orthorhombic Sr2GaAl2Ge (No. 25), substitutional zinc impurity at the gallium site (Zn_Ga), on 1 of 4 sublattice sites / GGA-PBEsol / density of states within about 0.4 eV of the Fermi level 0.435 states/eV per atom
orthorhombic Hf3Zr2Sn (No. 25), substitutional scandium impurity at the zirconium site (Sc_Zr) (site 3 of 3), on 1 of 8 sublattice sites / vdW-DF-cx / density of states within about 0.4 eV of the Fermi level 0.924 states/eV per atom
trigonal ZrWC (No. 156) / GGA-PBE / density of states within about 0.4 eV of the Fermi level 0.553 states/eV per atom
Hf3TiN4 (Cmmm) / r²SCAN / density of states within about 0.4 eV of the Fermi level 0.354 states/eV per atom